Q: What does GGA-PBE give for O substituting for N (site 4 of 4) in Sc5Al2N7 in R-3m (4.76% O)?
A: The lattice constant a is 3.111 Å, the lattice constant c is 53.47 Å, the mean distance from the doped site to its 6 nearest neighbours is 2.233 Å and the change in volume per atom is 0.033 %.

Task: estimate the GGA-PBEsol result for indium aluminum nitride (In2AlN3) in No. 36.
Answer: calculated band gap 0.45 eV

Task: estimate the r2SCAN meta-GGA result for a neutral H interstitial in GeSi11 in P3m1 (48-atom cell, Si-rich) (remark: doubtful: it includes the strain energy of another functional's geometry).
Answer: formation energy 1.65 eV

Q: What does GGA-PBE give for titanium oxide (TiO2) in No. 180 (remark: doubtful: it includes the strain energy of another functional's geometry)?
A: The formation energy is -3.00 eV per atom.
As measured, TiO2 (phase not stated) has a formation enthalpy of -939.7 kJ/mol (298.15 K).

Task: estimate the GGA-PBEsol result for Si_Sb in Al5As4Sb in No. 82 (1 of 4 replaced).
Answer: calculated widest gap near the Fermi level 1.201 eV and calculated gap between filled and empty levels 0.000 eV

Q: What does r2SCAN meta-GGA give for an isolated sheet of magnesium indium selenide (MgIn2Se4) in No. 166 (2-layer-thick film)?
A: The electron affinity is 4.57 eV.

Task: estimate the DFT-LDA result for a neutral Ge vacancy (site 4 of 5) in Ge5Si7 in P3m1 (36-atom cell) (remark: doubtful).
Answer: net spin moment of the cell 0.000 μB

Task: estimate the MACE-MPA-0 (machine-learned potential) result for lead tin oxide (Pb2SnO3) in No. 11 (remark: doubtful: it includes the strain energy of another functional's geometry).
Answer: formation energy -1.31 eV per atom

Q: What does GGA-PBE give for cubic ZrN(001) (film 11.5 angstroms in thickness)?
A: The surface energy is 1.39 J/m².

Q: What does HSE06@PBE give for Mg_Zn^{×} (site 3 of 4) in magnesium cadmium zinc oxide (MgCdZn4O6) in No. 8 (24-atom host supercell)?
A: The calculated widest gap near the Fermi level is 2.491 eV and the calculated gap between filled and empty levels is 2.491 eV.

Q: What does PBEsol+D3(BJ) give for an isolated sheet of PbHgSeTe in No. 186 (layer number N = 1)?
A: The calculated band gap is 0.69 eV.

Q: What does HSE06 hybrid DFT give for a (11-20)-oriented film of Ga2NAs (film thickness ~7 Å, plane indexed on the ordered lattice, P replacing the outermost As atoms)?
A: The calculated band gap is 1.35 eV.